{"compound": "hydroxylated m-HfO2(-111) with 2.3 terminal and 2.3 bridging OH per nm²", "system": "reaction O-H* + ZnCl2 → O-ZnCl* + HCl (first ligand exchange), 1.31 nm² cell", "method": "RPBE//r2SCAN+rVV10", "remark": "r2SCAN+rVV10 missed its lab check on barriers; the path ends above the lowest product, and the step's own rise may be far lower", "overall energy barrier including desorption (largest rise from any state to a subsequent one) [eV]": 2.11}
{"compound": "thermal ALD of MoSi2 on Mo/Si-terminated tetragonal MoSi2(110) from MoBr4, then SiCl4, then H2", "system": "doses: 10 Pa for 2 s then 100 Pa for 10 s then 100 Pa for 10 s, with 5 s purges", "method": "a mean-field microkinetic model on optB88-vdW//rev-vdW-DF2 (worse than guessing on published processes)", "remark": "this model missed its lab check; growth from the precursor alone may be false; self-limited growth, off the film's composition", "net growth per cycle (GPC) of Mo at 200 °C [atoms/nm²]": 0.20, "net growth per cycle (GPC) of Si at 200 °C [atoms/nm²]": 0.066, "net growth per cycle (GPC) of Mo at 300 °C [atoms/nm²]": 1.1, "net growth per cycle (GPC) of Si at 300 °C [atoms/nm²]": 0.024, "net growth per cycle (GPC) of Mo at 400 °C [atoms/nm²]": 2.3, "net growth per cycle (GPC) of Si at 400 °C [atoms/nm²]": 0.00}
{"compound": "amorphous In-Ga-Zn oxide (In:Ga:Zn = 1:3:2)", "system": "O atom (bonded to 1 Ga and 2 Zn; 3.07 Å from the defect) at interstitial H (charge +1; as a hydroxyl; nearest metals Ga at 2.3 Å, Zn at 2.4 Å, Zn at 2.4 Å, Ga at 2.7 Å and Zn at 2.7 Å)", "method": "LAK on r2SCAN geometries", "remark": "such values missed their lab check; a learned potential made the glass; the sign means little, as η is near 1", "oxygen-17 quadrupolar coupling C_Q [MHz]": 2.95}
{"compound": "m-zirconia", "system": "nitrogen atom occupying an oxygen lattice site neighboring a nitrogen atom occupying an oxygen lattice site (N_O–N_O), charge +1, spin 1/2, on the O site with 3 Zr at a mean 2.09 Å and the O site with 3 Zr at a mean 2.09 Å, about C1 symmetry, nucleus: Zr with 6 O at 2.04 to 2.30 Å and 1 N at 2.22 Å, 3.07 Å from the atom with the most spin", "method": "DD-PBE0 on HSE06 geometries", "remark": "the isotropic part is numerically unsure by about 3 MHz; the isotropic part lacks core polarization", "a_iso(⁹¹Zr) [MHz]": -55.5}
{"compound": "amorphous In-Ga mixed oxide with a molar In-to-Ga ratio of 1:1", "system": "Ga atom (bonded to 5 O at 1.85 to 2.06 Å), defect-free, quenched sample 8", "method": "r2SCAN with semicore states", "remark": "such values missed their lab check; a learned potential made the glass", "⁷¹Ga quadrupole coupling C_Q (eQV_zz/h) [MHz]": 11.1}
{"compound": "perovskite-type NaTaO3", "system": "(111) film at 0% biaxial strain, space group P21/c, pseudocubic axes a ≤ b ≤ c, single domain at 0 K and fixed strain", "method": "r2SCAN+rVV10 with PBEsol's Born charges and ε∞", "remark": "this method missed its lab check; functionals give different space groups; its force constants are noisier than usual; the soft mode is very sensitive to the pseudopotentials", "mean zero-frequency dielectric permittivity ε(0)": 134, "zero-frequency dielectric constant for E ⊥ film plane": 129, "ε_a(0)": 115, "static permittivity ε_b": 115, "static k value in the c direction": 173}
{"compound": "clean anatase TiO2(101) surface", "system": "I atom (bonded to Ti of the surface) of reacted SiH2I2 (split into H2ISi (on O and Ti) and I (on Ti)), coverage 0.86 per nm²", "method": "HSE06 ΔSCF on r2SCAN+rVV10 geometries", "remark": "its lab check passed, but had no case like this; other products may be lower", "E_B(I 3d5/2) (adsorbate-free surface E_vac = 0, calibrated to one experimental line) [eV]": 623.93}
{"compound": "SiO2(101) (α-cristobalite, 4.9 single silanols/nm²)", "system": "band of the bend of OH bonded to Hf and Si (one mode per cell) at the reacting site after the step Hf-O-H* + HfCl4 → Hf-O-HfCl3* + HCl (earlier: HfCl4 binds at O-H and loses Cl as HCl, then H2O replaces the grafted group's Cl with OH, releasing HCl (three times)), 1.6 nm² cell", "method": "r2SCAN+rVV10", "remark": "not checked against measurements; the product may have lower forms", "absolute IR intensity A per cell (E-field perpendicular to the surface) [km/mol]": 150}
{"compound": "Be-Zr co-doped h-BN-like AlN (8.33% Be, 8.33% Zr of cation sites), constrained to be planar", "system": "stress-free, one quasi-random Al40Be4Zr4N48 cell", "method": "LDA", "remark": "not checked against measurements", "energy relative to the wurtzite phase [meV per formula unit]": 143.2}
{"compound": "reaction Ti(N(CH3)2)3(Cp)* + H* → Ti(N(CH3)2)2(Cp)* + HN(CH3)2* on Si-terminated TiSi(210) (axes b < c < a)", "method": "r2SCAN+rVV10//rev-vdW-DF2", "remark": "the same calculation in rev-vdW-DF2 missed its lab check; only an estimate, as no saddle converged; further bonds break past the saddle", "E_a relative to separately adsorbed reactants [eV]": 1.50}
{"compound": "carbon substituting for oxygen together with added hydrogen near the amorphous HfO2/amorphous InGaZnO4 interface", "system": "6.7 Å into the amorphous InGaZnO4 from interface 1", "method": "r2SCAN", "remark": "one site in one model; the passivant doesn't stay bonded at the defect; this method missed its lab check", "r(O-H) at charge +7 [Å]": 0.993, "harmonic O-H stretching-mode wavenumber (q = +7) [1/cm]": 3169, "anharmonic O–H stretch-mode frequency at charge state +7 [1/cm]": 2841, "O-D stretch frequency in the harmonic approximation, charge state +7 [1/cm]": 2307, "anharmonic O-D stretching frequency, charge state +7 [1/cm]": 2135}
{"compound": "wurtzite gallium nitride", "space_group": "P63mc", "system": "manganese atom occupying a gallium lattice site neighboring an aluminum atom occupying a gallium lattice site (Mn_Ga–Al_Ga), charge -1, spin 5/2, about C1 symmetry, nucleus: Mn with 4 N at 2.07 to 2.08 Å, part of the defect and with the most spin", "method": "r2SCAN on HSE06 geometries", "Voronoi atomic spin population ρ [electrons]": 4.478}
{"compound": "Pt(CH2CHCH2)2* + O* → Pt(CH2CHCH2)* + CH2CH(CH2)O* on Pt(111)", "method": "r2SCAN+rVV10//rev-vdW-DF2", "remark": "this method puts whole depositions too far uphill", "ΔE of reaction with adsorbates at infinite separation [eV]": 0.12}
{"compound": "metathesis reaction SnH2(CH3)2 + SiH4 → SnH3(CH3) + SiH3CH3 in the gas phase", "method": "PBE0-D3(BJ)//ωB97X-D3(BJ)", "remark": "not checked against measurements", "singlet TS enthalpy relative to isolated reactants (T = 298 K) [kJ mol⁻¹]": 248.4}
{"compound": "gas-phase protolysis Rh(C2H4)2Cp + CH3C(O)OH → Rh(CH3C(O)O)(C2H4)2 + CpH", "method": "r2SCAN-D4//ωB97X-D3(BJ)", "remark": "the same calculation in ωB97M-V missed its lab check on transition metals' reaction enthalpies", "Δ_rH(298 K) [kJ mol⁻¹]": 68.5}
{"compound": "AlN(0001), with three F for every four top Al atoms", "system": "C atom (bonded to 2 C and N) of intact adsorbed aniline, coverage 1.00 per nm²", "method": "HSE06 ΔSCF on r2SCAN+rVV10 geometries", "remark": "not checked against measurements; the slab has an unscreened polarization field; a bond of the surface opens", "ΔE_B(C 1s) relative to C bound to N and 2 C in aniline(g) [eV]": 1.50}